{"compound": "Ti8AlVC3N3", "space_group": "P3m1", "method": "PBEsol", "remark": "doubtful: it includes the strain energy of another functional's geometry", "excess enthalpy over a mechanical mixture of P3m1 Ti8Al2C3N3 and P3m1 Ti8V2C3N3 [meV/atom]": 0.207}